Compound & Symmetry & System & Functional & Remark & Result \\
\hline
a free-standing (011) film of 8 cation layers cut from polar orthorhombic (Pca21) HfO2 & - & polar axis c, with 1 × (Cl⁻ added on the positive face and H⁺ added on the negative face) per 37 Å² cell & one-shot HSE06 on r2SCAN+rVV10 orbitals and geometries & not checked against measurements; sensitive to the arrangement of H; the k-mesh can miss a band edge & ionisation energy of the positively polarised face 9.10 eV; ionisation energy at the polarisation's negative face 6.37 eV; depth of the conduction band minimum below the vacuum level of the positive polar face 3.95 eV; E$_{ea}$ (negatively polarised face) 1.23 eV; calculated E$_{g}$ (counting any surface states) 5.1 eV \\
MeOH adsorbed on a free monolayer of WSe2 & - & 0.66 intact molecules per nm² & RPBE-D3//r2SCAN+rVV10 & not checked against measurements & energy of adsorption, negative when adsorption is favorable -0.23 eV \\
one W atom on free-standing monolayer 1H-WS2 with two S vacancies, one in each face and as close as they can be & - & where it lands, in a periodic sheet of 79 atoms & HSE06+rVV10 on r2SCAN+rVV10 geometries & - & energy of the highest occupied state referenced to the atom-side vacuum level -5.27 eV; ε$_{LUMO}$ relative to E$_{vac}$ on the atom's side -4.06 eV \\
Si(110), with one H on each top Si atom & - & PCl3 adsorbed, 1.25 nm² cell, gas at 10 Pa & transition-state theory on optB88-vdW//r2SCAN+rVV10 & not checked against measurements & log10 of the equilibrium fractional coverage by the intact molecule at 250 °C, ignoring reactions -8.7 \\
hexagonal MoP & P-6m2 & suspended 0.59 nm diameter [0001]-oriented nanowire, 6-atom Mo$_{3}$P$_{3}$ repeat unit & PBEsol + non-self-consistent spin-orbit coupling on rescaled r2SCAN geometries & - & g(E$_{F}$), electronic density of states per atom at the Fermi level 0.131 states/(eV atom) \\
(001)-oriented polar orthorhombic Hf$_{0.5}$Zr$_{0.5}$O$_{2}$ (space group Pca2_1) between short-circuited (111)-oriented iridium electrodes & - & 8 cation planes thick, ordered alloy, fcc Ir strained to fit the film, abrupt single-domain model, polarization counted from cubic fluorite, at the interface that the polarization points toward & r2SCAN+rVV10 & not checked against measurements; the electrode is strained by up to 6.7%; the film reconstructed here & areal number density of film Hf to electrode Ir contacts 13.9 per nm²; minimum distance between Hf in the film and Ir in the electrode 2.78 angstrom; average contact length d$_{avg}$ from hafnium in the film to iridium in the electrode 3.17 angstrom \\
Zr(CH3NCH2)(N(CH3)2)3 adsorbed on Si-terminated ZrSi2(021) (axes c < a < b) & - & - & rev-vdW-DF2 & - & shortest Zr-Zr bond length at the adsorbate/surface interface 3.20 angstrom; nearest-neighbour Zr_ads–Si_surf distance 3.22 angstrom; nearest-neighbour C_ads–Si_surf distance 1.95 angstrom; nearest-neighbour N_ads–Si_surf distance 1.86 angstrom; intramolecular C–H bond length of the adsorbed species 1.14 angstrom; longest Zr–N bond in the adsorbed species 2.46 angstrom \\
dried amorphous SiO2, with strained, exposed Si and 1.4 free OH per nm² & - & reaction O-H* + SnCl4 → O-SnCl3* + HCl, 1.45 nm² cell & ωB97M-V//r2SCAN+rVV10 & r2SCAN+rVV10 missed its lab check on barriers; one patch of a glass that a learned potential made; the slab has a lower form & transition-state energy relative to the adsorbed state 1.18 eV; ΔE$_{TS}$ (vs. separated reactants) 0.27 eV \\
hydroxylated wurtzite ZnO(0001), with 5.6 bridging OH per nm² & - & adsorbed product of the step O-H* + Zr(NMe2)4 → O-Zr(NMe2)3* + HNMe2, coverage 0.92 per nm² & r2SCAN on r2SCAN+rVV10 geometries & the slab has an unscreened polarization field; the product may have lower forms & adsorption-induced vacuum level shift ΔE$_{vac}$ (relative to the surface without adsorbate) 0.94 eV \\
NH$_{3}$-mediated Sn–O bond hydrolysis in Sn(OH)$_{3}$–OSn(OH)$_{3}$ (SnO$_{2}$ cluster model) in water & - & explicit solvation by 3 extra waters, 1 molar etchant, hydrolytic mechanism & r2SCAN-D4/SMD//B3LYP-D4 & this method missed its lab check; the change with temperature is unreliable; the metal has fewer neighbors than in many solids, so may react far more easily than its film; the metal may hold too few waters; ωB97M-V's barriers on metals are below measured ones; forms with a further bridge, which can be much lower, were left out & decadic logarithm of the Eyring–Polanyi rate per bond in s⁻¹ at 80 °C with etchant at 1 mol dm⁻³ 7.6 \\
gas-phase reaction ZrBr3 → ZrBr2 + Br & - & - & a collision-limit estimate on CCSD(T)//PBE0-D3(BJ) & not checked against measurements; a ground state's spin is unsure & log10 of an upper bound on the high-pressure rate constant in s⁻¹ at 200 °C -32.2; log10 of an upper bound on the high-pressure rate constant in s⁻¹ at 300 °C -23.6; log10 of an upper bound on the high-pressure rate constant in s⁻¹ at 400 °C -17.6 \\
zinc-blende ZnS & F-43m & Na on Zn's site next to interstitial H, charge 0, C3v symmetry, local vibrational mode: the 8th highest of 8, 2-fold degenerate, in a phonon gap & r²SCAN & - & mode KE fraction on one Zn at 2.81 Å from defect Na (3rd highest of 3 values) 0.06; largest single-atom fractional contribution to the kinetic energy of the mode among 4 nearby zinc atoms 0.06; normalized kinetic energy distribution (KED) weight of the Zn atom contributing 2nd most to the mode out of 4 nearby 0.05; fraction of the mode's kinetic energy on a nearby Zn atom (3rd largest contribution among 4 such atoms) 0.05; mode kinetic energy fraction on the 4th-largest contributor of 4 nearby Zn atoms 0.05 \\
decomposition of MoO$_{2}$Br$_{2}$* to MoO$_{2}$Br* + Br* over silicon-terminated tetragonal MoSi$_{2}$(112) with preadsorbed oxygen (12.1 atoms/nm²) & - & slab cell with a surface area of 1.24 nm² & r2SCAN+rVV10//rev-vdW-DF2 & the same calculation in rev-vdW-DF2 missed its lab check on clean surfaces' barriers; the surface itself rearranges; the layer has a lower arrangement that the search missed; the layer rearranges into a higher form than its reference, and a lower one may exist; may include a further rebuilding of the surface & E$_{a}$,rev (from separately adsorbed products) 1.46 eV \\
O vacancy in an Ru(0001)–a-SiO$_{2}$–Ru(0001) sandwich containing 1.1 surplus O atoms per nm² & - & 2.0 Å from the outermost electrode layer at interface 1, site with 1 Ru + 1 Si nearest neighbours, areal density 10.5×10¹³ cm⁻² & r²SCAN & one site in one model; not checked against measurements & defect formation energy for electrons exchanged with the electrode Fermi level, with respect to O$_{2}$ molecules 3.68 eV; O scavenging energy with the electrode interior taking up this site's O interstitially (negative = energy gain) 4.63 eV; ΔE(O: this site → nearer interface), negative if favorable 0.47 eV \\
the reaction Ti(CH3CH(CH3)O)4* + H* → Ti(CH3CH(CH3)O)3* + CH3CH(CH3)OH* on Al-terminated Al3Ti(110) & - & - & harmonic transition-state theory on RPBE//rev-vdW-DF2 & the saddle is only one stage's, and another may be higher; DFT didn't follow the whole path & log10 of the forward rate constant in s⁻¹ at 200 °C, per site at unit coverages -3.3; log10 of the forward rate constant in s⁻¹ at 300 °C, per site at unit coverages -0.3; log10 of the forward rate constant in s⁻¹ at 400 °C, per site at unit coverages 1.9; log10 of the reverse rate coefficient in s⁻¹ per surface site at 300 °C, for unit coverages of the reacting species -2.2 \\
tetragonal PbTiO3 & P4mm & Si on Pb's site, in the growth that favours it most, with chemical potentials relative to the elements of -3.77 eV for Si and 0 eV for Pb & r2SCAN with HSE06 band edges & a lower state may be missing; not checked against measurements & defect formation energy of the +1 charge state for E$_{F}$ at the valence band edge 1.60 eV; defect formation energy of the 0 charge state for E$_{F}$ at the valence band edge 4.34 eV \\
reaction Al(CH3)3* → Al(CH3)2* + CH3* on Al/Ni-terminated NiAl(110) precovered with 4.3 CO per nm² & - & slab cell with a surface area of 0.94 nm² & harmonic transition-state theory on RPBE//rev-vdW-DF2 & may be too fast, as any rise to the separated fragments isn't counted; the reactant is unbound in this method, so this means little & log10 of the forward rate coefficient in s⁻¹ at 200 °C 10.9; log10 of the forward rate coefficient in s⁻¹ at 300 °C 11.2; log10 of the forward rate coefficient in s⁻¹ at 400 °C 11.5 \\
PH on Al/Rh-terminated RhAl(110) & - & - & rev-vdW-DF2 & - & net atoms-in-molecules (AIM) charge of the adsorbate -0.41 e; adsorbate-induced work function change, one adsorbate per 1.01 nm² 0.06 eV; maximum harmonic vibrational wavenumber of the adsorbate 1901 1/cm \\
gaseous Fe(tfac)3 & - & tfac: trifluoroacetylacetonato & PBE0-D3(BJ) & a ground state's spin is unsure & energy of the doublet relative to the sextet 64.7 kJ/mol; energy of the quartet relative to the sextet 80.8 kJ/mol \\
amorphous In-Ga oxide (In:Ga = 3:1) & - & O atom (neighbours Ga at 1.81 Å (which has 5 O), In at 2.08 Å (5 O), In at 2.09 Å (6 O)), defect-free, quenched sample 1, 1 eV broadening, energy scale calibrated to ZnO's measured peak & r2SCAN with half a core hole & not checked against measurements; a learned potential made the glass & cross section at the 1st of 4 maxima in the O K-edge NEXAFS spectrum 0.94 Mb; peak absorption cross section at the oxygen K edge (2nd peak out of 4) 0.91 Mb; σ$_{peak}$ (O K-edge XAS, peak 3 of 4) 0.98 Mb; σ$_{abs}$ at the 4th of 4 O K-edge maxima 0.69 Mb \\
O_i point defect near the interface of a-HfO$_{2}$ on a-InGaZnO$_{4}$ & - & z = 1.4 Å into a-InGaZnO$_{4}$ (z = 0 at interface 1), nearest bonded atoms 1 O at q = +2, 1 Ga and 3 Zn at q = -2 & HISS & one site in one model; the glass itself may hold the carrier; includes a wider rearrangement of the stack; the defect moves or rebonds away from this site; the same calculation in HSE06 missed its lab check & E$_{t}$ − E$_{v}$ (0/-2), a-InGaZnO$_{4}$ 2.78 eV \\
bare Cu(111) surface & - & reaction C5H7O2* + NH3 → Hacac + NH2* at a full inhibitor layer of acetylacetone (enol) (bound by Hacac → C5H7O2* + ½ H2; 2.7 per nm²), in-plane cell area 1.48 nm² & RPBE//r2SCAN+rVV10 & r2SCAN+rVV10 missed its lab check on layers' densities and losses; includes a rearrangement of the surface; other bonds change too & transition-state energy relative to the adsorbed state 0.34 eV \\
hexagonal Ru & P6$_{3}$/mmc & one boron atom captured by a single vacancy, equilibrium vacancies, 1 bar B$_{2}$H$_{6}$ + 1 bar H$_{2}$, compound formation excluded & PBEsol on rescaled r2SCAN geometries & not checked against measurements & log₁₀ solubility of B (B/host atomic ratio) at 100 °C -17.9; log₁₀ solubility of B (B/host atomic ratio) at 400 °C -6.9 \\
monoclinic ZnGaInO$_{4}$ & P2/m & Mg incorporated on the Zn sublattice paired with interstitial F, Ga and Zn ordered in rows, charge 0, spin 1/2, about C1 symmetry, nucleus: O with 1 Ga at 1.88 Å and 2 Zn at 1.97 to 2.02 Å, 2.27 Å from the atom with the most spin & HSE06 & a lower, rearranged state exists & p-orbital spin population in the atom's PAW sphere 0.277 electrons \\